Computed values

crystal	symmetry	case	functional	N(E) within ~0.2 eV of EF [states/eV per atom]	mean Fermi speed [10⁵ m/s]	total energy per atom referenced to zero strain [meV/atom]	mean in-plane normal stress in the tension-positive convention [GPa]
RhIr2V	P4/mmm, No. 123	+2% biaxial strain in (110), no Poisson relaxation	r2SCAN	0.512	5.038	25.83	14.29